First-principles data

r2SCAN with semicore states predicts that an In atom (bonded to 6 O at 2.11 to 2.35 Å) in amorphous In-Ga oxide (In:Ga = 1:1) (defect-free, quenched sample 6) (remark: such values missed their lab check, which had only other elements; a learned potential made the glass) has a ¹¹⁵In C_Q of 285 MHz. HSE06 on r2SCAN geometries predicts that an In atom (bonded to 5 O and 1 H; to 6 O without the defect; 2.08 Å from the defect) at an O vacancy holding one H (charge +1; as H on metal; the missing O was bonded to 4 In; nearest metals In at 2.1 Å, In at 2.1 Å, In at 2.4 Å, In at 2.5 Å and Ga at 3.4 Å) in amorphous In-Ga-O with In:Ga = 2:1 (remark: such values missed their lab check, which had only other elements; a learned potential made the glass) has a ¹¹⁵In C_Q of -278 MHz. DFT (r2SCAN) gives an In atom (bonded to 5 O; to 7 O without the defect; 3.70 Å from the defect) at an O vacancy (charge +2; the missing O was bonded to 1 In, 2 Ga and 1 Zn; nearest metals In at 2.0 Å, Ga at 2.0 Å, Zn at 2.2 Å, Ga at 2.4 Å and Ga at 3.4 Å) in amorphous In-Ga-Zn oxide (In:Ga:Zn = 2:3:1) (remark: such values missed their lab check, which had only other elements; a learned potential made the glass; includes a lasting rearrangement of the glass) a ¹¹⁵In C_Q of -161 MHz and a η (EFG) of 0.79. DFT (r2SCAN) predicts that an In atom (bonded to 5 O; 2.64 Å from the defect) at an O vacancy holding two H (charge +2; as one H on metal and a hydroxyl; the missing O was bonded to 2 In and 2 Zn; nearest metals In at 1.9 Å, Zn at 2.1 Å, Zn at 2.2 Å, In at 2.6 Å and Zn at 3.7 Å) in amorphous In-Ga-Zn oxide (In:Ga:Zn = 5:1:3) (remark: such values missed their lab check, which had only other elements; a learned potential made the glass) has a ¹¹⁵In C_Q of 203 MHz and a η (EFG) of 0.72.